## Fe3Ni4H (I4mm)
DFT (PBEsol) results
phonon-limited electrical resistivity at 300 K in the lowest-resistivity direction: 3.73 micro-ohm cm
mean current spin polarization ⟨P⟩ (e-ph scattering only): 83 %
unsigned mean current spin polarisation with phonon scattering alone: 83 %
maximum current spin polarization in any direction (electron–phonon scattering only): 91 %

## Ni4H (Pm-3m, No. 221)
DFT (PBEsol) results
phonon-limited electrical resistivity at 300 K in the lowest-resistivity direction: 4.70 micro-ohm cm
mean current spin polarization ⟨P⟩ (e-ph scattering only): 63 %
unsigned mean current spin polarisation with phonon scattering alone: 63 %
maximum current spin polarization in any direction (electron–phonon scattering only): 63 %

## BaZnSi (P63/mmc, No. 194)
r2SCAN meta-GGA results
phonon-limited electrical resistivity at 300 K in the lowest-resistivity direction: 46.60 micro-ohm cm

## Zr3SiC (Cmcm, No. 63)
r2SCAN meta-GGA results
phonon-limited electrical resistivity at 300 K in the lowest-resistivity direction: 18.52 micro-ohm cm